Formula, Case, Functional, Remark, ¹⁷O quadrupole coupling constant (C_Q) [MHz]
am-InGaZnO4, "O atom (bonded to 2 Ga and 1 Zn at 1.86 to 2.05 Å), sample 1, generated by quenching, no defect introduced", LAK on r2SCAN geometries, such values missed their lab check; a learned potential made the glass, 4.94